* sinoite (Si2N2O), Ge dopant on a N site (Ge_N), 1 in 16: SCAN (remark: doubtful: it includes the strain energy of another functional's geometry) substitution energy 7.39 eV
* trigonal HgMgSeTe (P3m1), (11-20)-oriented surface, 4.4 Å film: revTPSS valence band maximum below the vacuum level 5.86 eV